When Ag₆ZnIn₃ (P2₁/m, #11) is calculated with DFT-r2SCAN, the partial DOS of Ag 4d states at EF per eV and Ag atom is 0.044, the partial DOS of Zn 3d states at EF per eV and Zn atom is 0.005, the partial DOS of In 5s states at EF per eV and In atom is 0.10 and the partial DOS of In 5p states at EF per eV and In atom is 0.40.

We ran DFT-r2SCAN on MoAlSi (P3₂12, #153) (remark: metallic, and in good metals electrons carry most of the heat) and found that its κe (Wiedemann–Franz, 300 K) is 16 W m-1 K-1, its bulk modulus divided by modulus of rigidity is 1.44, its longitudinal elastic wave velocity (vl) is 7.88 km/s, its transverse acoustic velocity is 4.73 km/s, its Debye sound velocity vD is 5.23 km/s, its Debye temperature θD is 644 K and its minimum lattice thermal conductivity is 1.6 W m-1 K-1.

When HfSe (P-6m2, #187) is calculated with DFT-r2SCAN, the intraband plasma frequency is 0.97 eV, the Fermi-surface rms average of vF is 3.28 ×10⁵ m/s, the product of resistivity and mean free path is 212 ×10⁻¹⁶ Ω m², the plasma frequency along the direction where it is lowest is 0.86 eV, the ħω_p (max) is 1.16 eV and the resistivity–mean free path product along the best axis is 176 ×10⁻¹⁶ Ω m².

We ran r2SCAN+rVV10 on Cs₂SnBr₂F₄ (I4/mmm, #139) and found that its 4p-projected electron count per Br site in the occupied bands is 5.4, its occupied Br 4p band center relative to the valence band maximum is -0.66 eV, its 2p-projected electron count per F site in the occupied bands is 5.7 and its occupied F 2p band center relative to the valence band maximum is -2.74 eV.

We ran DFT-r2SCAN on barium metasilicate (P2₁2₁2₁, #19) and found that its EFG Vzz (Ba) is 10.7 ×10²¹ V/m², its EFG asymmetry parameter η at the Ba site is 0.72, its absolute value of eQV_zz/h at the barium nucleus is 61.2 MHz, its highest NQR transition frequency for Ba is 33.2 MHz, its EFG Vzz (Si) is -4.22 ×10²¹ V/m² and its EFG asymmetry parameter η at the Si site is 0.81.

We ran r2SCAN+U on Ag2NiTeO6 (P-1) and found that its mean atomic volume is 12 A^3/atom.

We ran DFT-r2SCAN on LaAg₅ (P6/mmm, #191) and found that its width of the hyperbolic region is 0.00 eV and its mean imaginary dielectric constant ε₂ due to interband transitions at wavelengths of 800 to 2500 nm is 37.

We ran DFT-HSE06 on C₁₀H₁₀Cl₄N₆Zn (Cmc2₁, #36) and found that its calculated smallest direct band-gap energy Eg,dir is 4.32 eV and its calculated E_gap with SO coupling is 4.28 eV.

We ran r2SCAN+rVV10 on BaLaSe₂ (R-3m, #166) and found that its resistivity–mean free path product along the worst axis is 22.1 ×10⁻¹⁶ Ω m².

We ran DFT-r2SCAN on the 121Sb Mössbauer effect in Ba₂Au₃Ga₄Sb (P-4m2, #115) and found that its antimony isomer shift referenced to InSb is -1.58 mm/s, its quadrupole coupling eQV_zz at the Sb site is 10.49 mm/s, its EFG Vzz (Sb) is -23.9 ×10²¹ V/m² and its EFG asymmetry parameter η at the Sb site is 0.00.

When La₂WO₄(TeO₃)₂ (C2/c, #15) is calculated with DFT-HSE06, the calculated bandgap is 4.8 eV.

We ran DFT-r2SCAN on YWN₃ (C2/m, #12) and found that its formation energy is -1.1 eV/atom.

When TiFeCuGa (F-43m, #216) is calculated with DFT-r2SCAN, the 4s-projected electron count per Ga site in the occupied bands is 1.2, the mean energy of the filled gallium 4s states measured from the Fermi level is -7.45 eV, the 4p-projected electron count per Ga site in the occupied bands is 2.9 and the mean energy of the filled gallium 4p states measured from the Fermi level is -3.38 eV.

When Sr₃CoO₅ (I4/mcm, #140) is calculated with r2SCAN+U, the rate of change of the band gap with pressure is -12.0 meV/GPa, the calculated derivative of the band gap with respect to ln V is 1.05 eV, the calculated logarithmic volume derivative of the minimum direct bandgap is 1.21 eV, the logarithmic derivative of the magnetic moment with respect to volume is 0.07 and the inverse volume compressibility is 87.1 GPa.

We ran r2SCAN+U+rVV10 on MnSbO4 (Cmmm) and found that its total magnetic moment per atom is 0.0 μB/atom.

We ran DFT-r2SCAN on Mn2Pd5Au (Pbam) and found that its shortest Mn–Pd bond length is 2.73 Å, its nearest-neighbour Pd–Pd distance is 2.76 Å and its shortest Pd–Au bond length is 2.77 Å.

We ran DFT-r2SCAN on ordered CaIr₂Ge₀.₅Si₁.₅ (P-4m2, #115) and found that its ε1 at 633 nm is -4.4 and its dielectric loss factor ε″ at 633 nm wavelength is 17.

We ran r2SCAN+rVV10 on Rb3Tl2Br9 (P-3m1) and found that its EFG Vzz (Tl) is 12.6 ×10²¹ V/m² and its EFG asymmetry parameter η at the Tl site is 0.00.

We ran DFT-r2SCAN on KBS₄O₁₂Cl₄ (Cc, #9) and found that its effective electron mass at 18° to the a* axis is 1.1 m0, its me* (18° from [001]) is 11 m0 and its me* along b is 13 m0.

We ran DFT-r2SCAN on Sr₂IrO₅ (Pnma, #62) and found that its hole effective mass along b is 1.3 m0, its hole mass along the a-axis is 6.8 m0 and its hole mass parallel to the c-axis is 28 m0.

We ran DFT-r2SCAN on Y₅Au₂Bi (I4/mcm, #140) and found that its imaginary part of the dielectric constant due to interband transitions at 0.5 eV is 45, its imaginary part of the dielectric constant due to interband transitions at 0.75 eV is 43, its imaginary part of the dielectric constant due to interband transitions at 1 eV is 35, its imaginary part of the dielectric constant due to interband transitions at 1.25 eV is 26, its imaginary part of the dielectric constant due to interband transitions at 1.5 eV is 19 and its imaginary part of the dielectric constant due to interband transitions at 2 eV is 12.

When Mn2TeO6 (P42/mnm) is calculated with r2SCAN+U, the bulk modulus divided by modulus of rigidity is 2.36, the longitudinal elastic wave velocity (vl) is 6.99 km/s, the transverse acoustic velocity is 3.64 km/s, the Debye sound velocity vD is 4.07 km/s, the Debye temperature θD is 545 K and the minimum lattice thermal conductivity is 1.6 W m-1 K-1.

When VNi₉Sn₂ (P4/mmm, #123) is calculated with DFT-r2SCAN, the average Bader charge of V is 1.16 e, the average Bader charge of Ni is -0.25 e and the average Bader charge of Sn is 0.55 e.

We ran r2SCAN+rVV10 on C16H14N4O2 (P-1) and found that its mean atomic volume is 9 A^3/atom.